Formula & Space group & Case & Method & Remark & Result \\
\hline
Ta2O5 & Pmmn & (010) surface, ending in O over TaO & r²SCAN & - & surface energy 0.82 J/m² \\
YAlGeO5 & Pbam & (201) surface, ending in O over O & r²SCAN & - & surface energy 1.34 J/m² \\
monoclinic Ba$_2$MgO$_7$Si$_2$ & - & (001) surface plane, outermost layer O, subsurface Ba and SiO, from the bulk band edges & HSE & - & electron affinity 0.86 eV \\
zinc-blende CdTe & F-43m & Na$_\text{Cd}$-In$_\text{Cd}$ complex & HSE & - & net spin moment (charge 0) 0 μB \\
In2Ti2O7 & C2/m & Al on Ti's site & HSE & - & transition level above valence band (+2/+1) 0.95 eV; transition level below conduction band (+2/+1) 3.91 eV; transition level above valence band (+1/-1) 1.30 eV; transition level below conduction band (+1/-1) 3.56 eV \\
AlCaFO$_4$Si & C2/c & V$_\text{Si}$ center & r²SCAN with HSE06 band edges & further charges may be stable & unpaired electrons (charge -4) 0.00 \\
MgZnO2 & Pmc21 & Cl on O's site, site 2a at 0 0.16 0.62, in the growth that favours it most & r²SCAN with HSE06 band edges & - & formation energy with Fermi level at valence band top (charge +1) -1.94 eV; formation energy with Fermi level at valence band top (charge 0) 1.83 eV \\
GaN$_4$PZn$_2$ & I-4 & N$_\text{Zn}$ center, on the 2a site, fractional coordinates 0, 0, 0 & r²SCAN with HSE06 band edges & further charges may be stable & emission width at 300 K (electron capture at charge +1) 0.58 eV \\
RuSe$_4$Ta & Pmn2$_1$ & - & r²SCAN+rVV10 & - & layer thickness between outermost nuclei 3.57 Å; layer strain when freed -0.4 %; layer spacing in the crystal 6.31 Å; shortest contact between layers 3.60 Å \\
corundum-type Mg$_4$Nb$_2$O$_9$ & - & V$_\text{O}$ center, Wyckoff position 6f (0.29, 0, 0.25) & DD-RSH-CAM & further charges may be stable & transition level above valence band (+2/+1) 4.24 eV; transition level below conduction band (+2/+1) 2.59 eV; transition level above valence band (+1/0) 4.70 eV; transition level below conduction band (+1/0) 2.13 eV \\
La$_2$Mn$_2$O$_3$Se$_2$ & I4/mmm & neutral V$_\text{Se}$ center, Se-rich regime & r²SCAN & - & unrelaxed formation energy 4.29 eV; change of net moment 0.0 μB \\
ordered Ga$_{0.75}$Al$_{0.25}$P & I-42m & V$_\text{P}$ center, at the defect's most favorable μ limit & r²SCAN with HSE06 band edges & further charges may be stable & formation energy with Fermi level in mid gap 2.81 eV \\
theta-Al$_2$O$_3$ & - & F$_\text{O}$ center, atomic position 4i: 0.16, 0, 0.61 & r²SCAN with HSE06 band edges & further charges may be stable & transition level above valence band (+1/-1) 6.13 eV; transition level below conduction band (+1/-1) 0.43 eV \\
HfO2 & Pca21 & Al on Hf's site next to Al on Hf's site & r²SCAN & - & binding energy (positive if they attract) (Al_Hf(-1) + Al_Hf(-1) → Al_Hf–Al_Hf(-2)) 0.12 eV \\
B$_4$Nb$_3$ & Immm & dilute La$_\text{Nb}$ center & r²SCAN & with a chemical potential of -1.2 eV for the replaced atom & heat of solution from its element 3.62 eV \\
AgCu$_2$Se$_4$Ta & P-42m & V$_\text{Cu}$ center, at the defect's most favorable μ limit & r²SCAN+rVV10 with HSE06 band edges & - & formation energy with Fermi level in mid gap 0.07 eV \\
GeLi$_2$O$_3$ & Cmc2$_1$ & V$_\text{O}$ center, site 8b, x/a = 0.15, y/b = 0.18, z/c = 0.4 & r²SCAN with HSE06 band edges & further charges may be stable & zero phonon line (electron capture at charge +2) 3.56 eV; relaxation energy (electron capture at charge +2) 2.70 eV; mean phonon energy (electron capture at charge +2) 18 meV; lower bound on the Huang Rhys factor (electron capture at charge +2) 151.2; classical barrier to nonradiative capture (electron capture at charge +2) 0.07 eV \\
In$_4$Sb$_3$Se & I-42m & (001) surface plane, outermost layer 2 Sb, subsurface 2 In and, on the other side, outermost layer 2 In, subsurface SbSe & r²SCAN+rVV10 & - & mean surface energy 0.47 J/m²; mean tensile surface stress averaged over directions 1.6 N/m \\
chalcopyrite Ga2AsP & I-42d & O on P's site, in the growth that favours it most & r²SCAN with HSE06 band edges & - & formation energy with Fermi level in mid gap 2.33 eV \\
orthorhombic GeSe & - & Al$_\text{Ge}$ center & r²SCAN+rVV10 with HSE06 band edges & - & transition level above valence band (+1/0) 0.47 eV; transition level below conduction band (+1/0) 0.88 eV; transition level above valence band (0/-1) 0.87 eV; transition level below conduction band (0/-1) 0.49 eV \\
LaTi$_x$Y$_{1-x}$O$_3$ (x = 0.625) & Pnma & substitutionally disordered alloy & HSE & - & computed band gap 2.16 eV \\
Al$_x$Ti$_{1-x}$N (x = 0.875) & P6$_3$mc & substitutionally disordered alloy & r²SCAN & - & mean sizes of spin moments in atomic spheres (Ti) 0.55 μB \\
SrCa2LaAu4 & R-3m & (10-11) surface, ending in half a plane of Sr over Au & r²SCAN & - & outer atoms move out from slab middle (Sr) 0.10 Å \\
ordered Ge$_{0.75}$Si$_{0.25}$ & P-4m2 & (100) surface plane, outermost layer GeSi, subsurface 2 Ge, from the bulk band edges & r²SCAN & - & electron affinity 4.38 eV \\